Computed values

We ran rev-vdW-DF2 on TiSeHBr in R3m and found that its E_f is -1.0 eV/atom.
When NaRuFeP2 in C2 is calculated with WC (remark: doubtful: it includes the strain energy of another functional's geometry), the E_f is -0.6 eV/atom.
When WCo2Ni in P4/mmm is calculated with PBEsol, the E_f is -0.1 eV/atom.
We ran PET-OMat-S (machine-learned potential) on Mg2Gd3In in Cmmm and found that its E_f is -0.3 eV/atom.
When Cu7Ru in Fm-3m is calculated with BEEF-vdW (remark: doubtful: it includes the strain energy of another functional's geometry), the E_f is 0.2 eV/atom.
When WFe2Ni in P4/mmm is calculated with LDA (remark: doubtful: it includes the strain energy of another functional's geometry), the E_f is -0.1 eV/atom.
We ran r²SCAN on MgLaIrGe2 in C2 and found that its E_f is -0.7 eV/atom.
When MoRuIrO6 in P-3m1 (ordered, space group P-3m1, 33% unlike pairs) is calculated with LDA (remark: not the ground state; doubtful: it includes the strain energy of another functional's geometry), the E_f is -1.4 eV/atom.
When CdZn3Se4 in I-42m is calculated with PBEsol, the E_f is -0.6 eV/atom.
We ran PET-MAD-S 1.6 (machine-learned potential) on Hg4S2SeTe in I-42m and found that its E_f is -0.2 eV/atom.
We ran r2SCAN+rVV10 on Al2B2N3P in R3m and found that its E_f is -0.7 eV/atom.
We ran r²SCAN on Be3Zn3S4Te2 in P3m1 and found that its E_f is -0.8 eV/atom.
We ran PET-MAD-S 1.6 (machine-learned potential) on Ca3ScAu4 in P4/mmm and found that its E_f is -0.8 eV/atom.
We ran PBEsol on Mo5Ag3 in Cmm2 and found that its E_f is 0.3 eV/atom.
We ran HSE06 on MgPd3Cu2 in P-3m1 (remark: doubtful: it includes the strain energy of another functional's geometry) and found that its E_f is -0.5 eV/atom.
When CrV2Te4 in C2/m is calculated with r²SCAN (remark: doubtful: it includes the strain energy of another functional's geometry), the E_f is -0.4 eV/atom.
When YPt2Si in P6_3/mmc is calculated with optB88-vdW (remark: doubtful: it includes the strain energy of another functional's geometry), the E_f is -1.0 eV/atom.
When Hf3TiAu6 in Amm2 is calculated with r²SCAN, the E_f is -0.5 eV/atom.
When HfZrN2 in R-3m is calculated with vdW-DF2 (remark: doubtful: it includes the strain energy of another functional's geometry), the E_f is -1.8 eV/atom.
When Bi2TaNbO8 in P2/c is calculated with PBEsol, the E_f is -2.1 eV/atom.
We ran HSE06 on URhSn5 in P4/mmm (remark: doubtful: it includes the strain energy of another functional's geometry) and found that its E_f is -0.3 eV/atom.
When MnRhNiAl in Pmmm is calculated with HSE06 (remark: doubtful: it relaxed to a cell whose proportions differ from the given one's by over 8%), the E_f is -0.8 eV/atom.
We ran PBEsol on Ge4S2SeTe in R3m (R3m order with 30% unlike pairs) (remark: doubtful: it relaxed to a cell whose proportions differ from the given one's by over 8%) and found that its E_f is -0.2 eV/atom.
We ran PBEsol on Ta5Fe in Cmmm (spins ferromagnetic) and found that its E_f is 0.0 eV/atom.
When Fe2Mn3Pt2Ni in Amm2 is calculated with r²SCAN (remark: doubtful: it includes the strain energy of another functional's geometry), the E_f is -0.1 eV/atom.
We ran SCAN on LaLuCu2O4 in P-3m1 and found that its E_f is -2.5 eV/atom.
We ran r²SCAN on Y2CuAgO4 in P-6m2 and found that its E_f is -2.6 eV/atom.
When Ba2SrTa2O8 in R-3m is calculated with HSE06, the E_f is -3.1 eV/atom.
We ran LDA on Mg3Y3CuSi2 in P-62m and found that its E_f is -0.6 eV/atom.
When Nb5WV4 in P4/mmm is calculated with PBEsol, the E_f is 0.0 eV/atom.
When Zn2SnSiAs4 in I-42m is calculated with HSE06 (remark: doubtful: it includes the strain energy of another functional's geometry), the E_f is -0.3 eV/atom.
When In2AlAs3 in I4/mmm is calculated with PBEsol, the E_f is -0.1 eV/atom.